Calculated properties

* monoclinic HfO2 in P21/c, Sc on Hf's site next to a vacancy of O, on the O site with 3 Hf neighbours at a mean 2.08 Å, net spin 1 μB at charge 0 and 0 μB at charge -1, in a metastable form at charge -1: HSE (remark: such barriers missed their lab check, and real ones can be far lower) classical electron-capture energy barrier from the crossing of the configuration-coordinate curves, initial charge 0 0.01 eV, Marcus barrier for conduction-band electron capture by the 0 charge state 0.01 eV
* monoclinic ZrO₂, Zr-site Pd, net magnetization 0 μB (q = -2), 1 μB (q = -3): DD-r2SCAN (remark: the host also self-traps holes; such barriers missed their lab check, and real ones can be far lower) classical barrier for hole capture at charge state -3 (configuration-coordinate diagram) 2.14 eV, activation barrier for capture of a hole at charge -3, Marcus model 1.87 eV
* β-Ga2O3 in C2/m, Mg on Ga's site next to a vacancy of Ga, on the Ga site with 4 O neighbours at a mean 1.84 Å and the Ga site with 6 O neighbours at a mean 2.00 Å, net spin 2 μB at charge -2 and 1 μB at charge -3, in a metastable form at charge -2: HSE (remark: the pair isn't bound at some charges; an unsure charge correction; the carrier changes its orbital on the way; its two charges lie on unlike sites; from an extrapolated curve; such barriers missed their lab check, and real ones can be far lower) classical electron-capture energy barrier from the crossing of the configuration-coordinate curves, initial charge -2 0.12 eV
* quartz (SiO₂) in P3₂21, No. 154, B interstitial, net magnetization 1 μB (q = 0), 0 μB (q = -1), metastable geometry for q = 0: r²SCAN (remark: one charge is never the lowest (negative U); one vibration describes it poorly; such barriers missed their lab check, and real ones can be far lower) classical barrier for hole capture at charge state -1 (configuration-coordinate diagram) 2.12 eV, activation barrier for capture of a hole at charge -1, Marcus model 0.59 eV
* 4H-SiC in P63mc, F on C's site next to interstitial F, on the quasi-cubic site of C, net spin 0 μB at charge +2 and 1 μB at charge +1: r²SCAN (remark: from an extrapolated curve; such barriers missed their lab check, and real ones can be far lower) classical electron-capture energy barrier from the crossing of the configuration-coordinate curves, initial charge +2 0.67 eV
* diamond cubic Si, substitutional Sn dopant complexed with the N interstitial, net magnetization 1 μB (q = 0), 0 μB (q = -1), metastable geometry for q = 0: r²SCAN (remark: such barriers missed their lab check, and real ones can be far lower) classical electron-capture energy barrier from the crossing of the configuration-coordinate curves, initial charge 0 0.04 eV, Marcus barrier for conduction-band electron capture by the 0 charge state 0.04 eV, activation barrier for capture of a hole at charge -1, Marcus model 0.57 eV
* bixbyite In₂O₃ in Ia3̄, No. 206, O-site Se, net magnetization 0 μB (q = +6), 1 μB (q = +5): r²SCAN (remark: it has rearranged away from the named sites; one charge is never the lowest (negative U); an unsure charge correction; one vibration describes it poorly; the host also self-traps holes; such barriers missed their lab check, and real ones can be far lower) classical barrier for hole capture at charge state +5 (configuration-coordinate diagram) 0.89 eV
* 2H-AlN, N interstitial, net magnetization 0 μB (q = +3), 1 μB (q = +2): DD-r2SCAN (remark: the carrier changes its orbital on the way; such barriers missed their lab check, and real ones can be far lower) classical barrier for hole capture at charge state +2 (configuration-coordinate diagram) 0.24 eV, activation barrier for capture of a hole at charge +2, Marcus model 0.17 eV
* rutile (TiO₂), Ti-site Cu, net magnetization 1 μB (q = -2), 0 μB (q = -3): HSE (remark: the carrier changes its orbital on the way; depends on the cell's size; the host also self-traps holes; from an extrapolated curve; such barriers missed their lab check, and real ones can be far lower) classical barrier for hole capture at charge state -3 (configuration-coordinate diagram) 1.44 eV
* zinc-blende ZnS in F4̄3m, No. 216, Zn-site Au, net magnetization 2 μB (q = +1), 1 μB (q = 0): DD-r2SCAN (remark: from an extrapolated curve; such barriers missed their lab check, and real ones can be far lower) classical barrier for hole capture at charge state 0 (configuration-coordinate diagram) 0.04 eV
* α-Al₂O₃ in R3̄c, No. 167, Al-site Ge, net magnetization 0 μB (q = -1), 1 μB (q = -2): HISS (remark: one charge is never the lowest (negative U); such barriers missed their lab check, and real ones can be far lower) classical electron-capture energy barrier from the crossing of the configuration-coordinate curves, initial charge -1 0.14 eV
* ordered Hf₀.₅Zr₀.₅O₂ in Pc, No. 7, O vacancy complexed with the O vacancy, on the O site with 2 Hf + 1 Zr neighbours at a mean 2.11 Å and the O site with 2 Hf + 2 Zr neighbours at a mean 2.19 Å, net spin 1 μB at charge +3 and 0 μB at charge +2, metastable configuration at charge +3: DD-r2SCAN (remark: one charge is never the lowest (negative U); the pair isn't bound at some charges; the host also self-traps holes; such barriers missed their lab check, and real ones can be far lower) classical barrier for hole capture at charge state +2 (configuration-coordinate diagram) 2.38 eV, activation barrier for capture of a hole at charge +2, Marcus model 2.20 eV
* tetragonal TiSrO₃, Ti-site Os, net magnetization 0 μB (q = +4), 1 μB (q = +3): DD-r2SCAN (remark: the carrier changes its orbital on the way; depends on the cell's size; may include a distortion of the host itself; from an extrapolated curve; such barriers missed their lab check, and real ones can be far lower) classical electron-capture energy barrier from the crossing of the configuration-coordinate curves, initial charge +4 1.45 eV
* cubic Y₂O₃ in Ia3̄, No. 206, Y-site Sb, at the Y site with 6 O neighbors (average distance 2.28 Å), spin moment 0 μB in the 0 charge state and 1 μB in the -1 charge state, with the 0 charge state in a metastable structure: HSE (remark: one charge is never the lowest (negative U); the carrier changes its orbital on the way; one vibration describes it poorly; from an extrapolated curve; such barriers missed their lab check, and real ones can be far lower) classical electron-capture energy barrier from the crossing of the configuration-coordinate curves, initial charge 0 0.14 eV, Marcus barrier for conduction-band electron capture by the 0 charge state 0.10 eV
* β-Si₃N₄, O interstitial complexed with the O interstitial, net magnetization 0 μB (q = 0), 1 μB (q = -1), metastable geometry for q = -1: HISS (remark: a lower electronic state was found; such barriers missed their lab check, and real ones can be far lower) classical barrier for hole capture at charge state -1 (configuration-coordinate diagram) 0.30 eV, activation barrier for capture of a hole at charge -1, Marcus model 0.19 eV
* wurtzite GaN in P63mc, F on N's site next to interstitial H, net spin 0 μB at charge +3 and 1 μB at charge +2: DD-r2SCAN (remark: one charge is never the lowest (negative U); the pair isn't bound at some charges; one vibration describes it poorly; such barriers missed their lab check, and real ones can be far lower) classical barrier for hole capture at charge state +2 (configuration-coordinate diagram) 0.61 eV
* C in Fd-3m, Pd on C's site, net spin 3 μB at charge -1 and 2 μB at charge -2: HISS (remark: from an extrapolated curve; such barriers missed their lab check, and real ones can be far lower) classical electron-capture energy barrier from the crossing of the configuration-coordinate curves, initial charge -1 0.06 eV
* MgO in Fm-3m, vanadium (V, which isn't a vacancy) on Mg's site, net spin 2 μB at charge +1 and 3 μB at charge 0: HSE (remark: such barriers missed their lab check, and real ones can be far lower) classical electron-capture energy barrier from the crossing of the configuration-coordinate curves, initial charge +1 0.46 eV, Marcus barrier for conduction-band electron capture by the +1 charge state 0.47 eV, classical barrier for hole capture at charge state 0 (configuration-coordinate diagram) 1.27 eV, activation barrier for capture of a hole at charge 0, Marcus model 1.15 eV
* wurtzite BeO, Be vacancy, net magnetization 3 μB (q = +1), 2 μB (q = 0): HISS (remark: the carrier changes its orbital on the way; the carrier moves to other atoms on the way, and a lower barrier may exist; such barriers missed their lab check, and real ones can be far lower) classical barrier for hole capture at charge state 0 (configuration-coordinate diagram) 0.07 eV, activation barrier for capture of a hole at charge 0, Marcus model 0.03 eV
* zinc-blende GaAs in F4̄3m, No. 216, Rh interstitial, net magnetization 2 μB (q = +1), 1 μB (q = 0): HISS (remark: from an extrapolated curve; such barriers missed their lab check, and real ones can be far lower) classical barrier for hole capture at charge state 0 (configuration-coordinate diagram) 0.62 eV
* wurtzite ZnO, Zn-site Pt, net magnetization 1 μB (q = +1), 0 μB (q = 0): HSE (remark: the spin is unsure; such barriers missed their lab check, and real ones can be far lower) classical electron-capture energy barrier from the crossing of the configuration-coordinate curves, initial charge +1 0.03 eV, Marcus barrier for conduction-band electron capture by the +1 charge state 0.03 eV, activation barrier for capture of a hole at charge 0, Marcus model 0.15 eV